First-principles data

## Tl₂Cu₂HfTe₄ [C222]
r2SCAN+rVV10 results
Debye sound velocity: 1.47 km/s
maximum speed of sound in any direction: 2.78 km/s
lowest elastic wave velocity along any direction: 1.13 km/s
polycrystalline acoustic impedance: 20.0 MRayl
Cahill minimum thermal conductivity κ_min at 300 K: 0.30 W/m-K

## Lu₆YOs₃ [P4/mmm]
r2SCAN results
remark: metallic, and in good metals electrons carry most of the heat
Debye sound velocity: 1.99 km/s
maximum speed of sound in any direction: 3.97 km/s
lowest elastic wave velocity along any direction: 1.64 km/s
polycrystalline acoustic impedance: 38.5 MRayl
Cahill minimum thermal conductivity κ_min at 300 K: 0.45 W/m-K

## HfZrN₂Se [P6̄m2]
r2SCAN results
Debye sound velocity: 3.40 km/s
maximum speed of sound in any direction: 5.75 km/s
lowest elastic wave velocity along any direction: 2.82 km/s
polycrystalline acoustic impedance: 47.0 MRayl
Cahill minimum thermal conductivity κ_min at 300 K: 0.94 W/m-K